Computed values

According to GGA-PBEsol, Cu at the Cd position (Cu_Cd) (site 2 of 3) in Cd3ZnSe2Te2 in Pm, #6 (substitution level 1/12) has an energy of substitution of 1.44 eV.
According to GGA-PBEsol, Sn at the Ti position (Sn_Ti) in TiPd2 intermetallic in I4/mmm, #139 (substitution level 1/9) has an energy of substitution of 0.28 eV.
According to r2SCAN+SOC, Li at the Au position (Li_Au) in CaY2Au2CuIn3 in Cm, #8 (substitution level 1/6) (remark: doubtful: it includes the strain energy of another functional's geometry) has an energy of substitution of 1.65 eV.
At the r²SCAN level, Au at the Pd position (Au_Pd) (site 2 of 4) in Pd9Cu2Bi intermetallic in P4/mmm, #123 (substitution level 1/18) shows an energy of substitution of -0.13 eV.
At the GGA-PBEsol level, Pd at the Cu position (Pd_Cu) in delafossite copper indium oxide (substitution level 1/7) shows an energy of substitution of 1.09 eV.
According to r2SCAN+rVV10, Ti at the Hf position (Ti_Hf) in HfMn intermetallic in Fd-3m, #227 (substitution level 1/12) (remark: doubtful: it includes the strain energy of another functional's geometry) has an energy of substitution of -1.16 eV.
According to PET-OMAD-S (machine-learned potential), Si substituting for Ge in BaAu2GeTe4 in I222 (1 in 4) (remark: doubtful: it relaxed to a cell whose proportions differ from the given one's by over 8%) has an energy of substitution of -0.05 eV.
At the HSE level, Si at the C position (Si_C) in strontium carbonate (SrCO3) in Imm2, #44 (substitution level 1/8) (remark: doubtful) shows an energy of substitution of -1.39 eV.
At the SOGGA level, Sc at the Y position (Sc_Y) in YRuAl11 intermetallic in C2/m, #12 (substitution level 1/4) (remark: doubtful: it includes the strain energy of another functional's geometry) shows an energy of substitution of 0.77 eV.
At the MACE-MPA-0 (machine-learned potential) level, As at the S position (As_S) in ε-indium sulfide (substitution level 1/18) shows an energy of substitution of 1.41 eV.
According to PET-OMat-S (machine-learned potential), Ca substituting for K in KLaTa2O6 in Fm-3m (1 in 4) has an energy of substitution of -0.22 eV.
At the MACE-MPA-0 (machine-learned potential) level, Li at the Si position (Li_Si) (next to 8 Mo and 2 Si) in pentamolybdenum trisilicide (Mo5Si3) in C2/c, #15 (substitution level 1/12) shows an energy of substitution of 1.60 eV.
At the r2SCAN+D3(BJ) level, Bi at the S position (Bi_S) in ZrSSe in P6_3mc, #186 (substitution level 1/8) shows an energy of substitution of 3.52 eV.
At the HSE level, Cl substituting for N (next to 5 Ti and 1 V) in Ti5VC3N3 in Pm (1 in 6) shows an energy of substitution of 3.23 eV.
At the SevenNet-0+D3(BJ) (machine-learned potential) level, P substituting for O (next to 2 Pb) in K2PbO3 in Cmc21 (1 in 18) shows an energy of substitution of 4.31 eV.
At the MACE-MPA-0 (machine-learned potential) level, Br at the S position (Br_S) (site 7 of 8) in HfNbSn2S8 (hafnium niobium tin sulfide) in P3m1, #156 (substitution level 1/24) (remark: doubtful: it includes the strain energy of another functional's geometry) shows an energy of substitution of -0.01 eV.
According to SevenNet-l3i5 (machine-learned potential), Si at the P position (Si_P) (site 5 of 5) in Ga5Al3P5As3 in Pm, #6 (substitution level 1/10) has an energy of substitution of 0.78 eV.
At the r2SCAN+D3(BJ) level, As at the Te position (As_Te) (next to 2 Ti and 1 Zr) in ZrTiSe3Te in Pm, #6 (substitution level 1/4) shows an energy of substitution of 1.01 eV.
At the GGA-PBEsol level, Sb at the Sn position (Sb_Sn) in Sc3BSn in R-3m, #166 (substitution level 1/7) shows an energy of substitution of -0.45 eV.
According to GGA-PBEsol, Fe at the vanadium position (Fe_V) in L12 VCo3 (substitution level 1/8) has an energy of substitution of 1.48 eV.
According to r2SCAN+SOC, Te at the As position (Te_As) (site 1 of 5) in In5GaAs5Sb in Cm, #8 (substitution level 1/15) (remark: doubtful: it includes the strain energy of another functional's geometry) has an energy of substitution of 0.45 eV.
According to optPBE-vdW, I at the Te position (I_Te) (site 1 of 2) in Zn4S2SeTe in P3m1, #156 (substitution level 1/8) (remark: doubtful: it includes the strain energy of another functional's geometry) has an energy of substitution of 0.48 eV.
At the PET-OMAD-S (machine-learned potential) level, Mg at the Cd position (Mg_Cd) (site 4 of 6) in Cd6HgSe7 (cadmium mercury selenide) in R3m, #160 (substitution level 1/18) shows an energy of substitution of -1.28 eV.
According to GGA-PBEsol, Ru at the Co position (Ru_Co) (next to 10 Co and 2 Cu) in Co6Cu intermetallic in C2/m, #12 (substitution level 1/30) has an energy of substitution of 0.70 eV.
According to PET-OMat-S (machine-learned potential), Sc at the Ca position (Sc_Ca) in Ca2Zn7Al intermetallic in P-4m2, #115 (substitution level 1/8) has an energy of substitution of 0.17 eV.
At the r²SCAN level, B substituting for N (site 5 of 5) in Hf6Zr2CN7 in Pmmm (1 in 14) shows an energy of substitution of 1.78 eV.
At the r²SCAN level, Sb at the Se position (Sb_Se) (site 1 of 3) in CdHgSeTe in P3m1, #156 (substitution level 1/9) shows an energy of substitution of 1.42 eV.
At the PET-MAD-S 1.6 (machine-learned potential) level, Cd substituting for Cu in Pt2CuS4 in P2/m (1 in 4) shows an energy of substitution of -0.40 eV.
According to r²SCAN, B substituting for C (next to 4 Nb and 1 Ta) in TaNbC2 in P-3m1 (1 in 16) (remark: doubtful) has an energy of substitution of 0.58 eV.
At the HSE level, C substituting for N in Sr4N2BrI in R-3m (1 in 8) (remark: doubtful: it includes the strain energy of another functional's geometry) shows an energy of substitution of 3.57 eV.
According to r²SCAN, Hg at the In position (Hg_In) (next to 4 As) in In6As5Sb in C2, #5 (substitution level 1/24) (remark: doubtful: it includes the strain energy of another functional's geometry) has an energy of substitution of 1.44 eV.
According to MACE-MPA-0 (machine-learned potential), Re substituting for Sn in fluorite-type PtSn2 in Fm-3m (1 in 16) has an energy of substitution of 2.76 eV.